DFT results

Within r2SCAN+rVV10, the (0001) BiCuP2Se6 surface (space group P-31c, no. 163) is found to have an ionization energy of 5.25 eV. the (2-1-12) SrSiTeO6 surface (space group P312, no. 149) was studied in DFT (r2SCAN), where its ionization energy equals 6.54 eV. the (11-20) FeTi3S6 surface (space group P-31c, no. 163) was studied in DFT (r2SCAN), where its ionization energy equals 5.58 eV. Within r2SCAN+rVV10, the (0001) surface of rhombohedral K2Sn2O3 (space group R-3m) is found to have an ionization energy of 2.90 eV. the (011) BaLaGaO4 surface (space group P212121, no. 19) was studied in DFT (r2SCAN), where its ionization energy equals 5.04 eV. Within DFT (r2SCAN), the (201) surface of Sr3CaO4 (space group Cmmm) is found to have an ionization energy of 3.77 eV. the (001) Re2Se3S surface (space group P-1, no. 2) was studied in r2SCAN+rVV10, where its ionization energy equals 5.54 eV. The (011) surface of K2Mg2O3 (space group P21/c) was studied in DFT (r2SCAN), where its ionization energy equals 2.97 eV. the (010) MgHg2Se3 surface (space group Imm2, no. 44) was studied in r2SCAN+rVV10, where its ionization energy equals 6.05 eV. the (100) beta-lead(II) oxide surface (space group Pbcm, no. 57) was studied in r2SCAN+rVV10, where its ionization energy equals 5.00 eV. the (010) HgZn2Se3 surface (space group Cc, no. 9) was studied in r2SCAN+rVV10, where its ionization energy equals 5.82 eV. the (010) GaTeCl surface (space group Pnnm, no. 58) was studied in r2SCAN+rVV10, where its ionization energy equals 6.78 eV. Within r2SCAN+rVV10, the (11-1) Cs2TiSe4 surface (space group C2/m, no. 12) is found to have an ionization energy of 4.51 eV. In experiments on ZnS (phase not stated), the ionisation energy is 7.5 eV (photothreshold). Within DFT (r2SCAN), the (11-20) 2H-zinc sulfide surface is found to have an ionization energy of 6.38 eV. Within DFT (r2SCAN), the (010) RbAgPS3 surface (space group P21/c, no. 14) is found to have an ionization energy of 4.75 eV. Within r2SCAN+rVV10, the (0001) rhombohedral yttrium oxyfluoride surface (space group R-3m, no. 166) is found to have an ionization energy of 6.75 eV.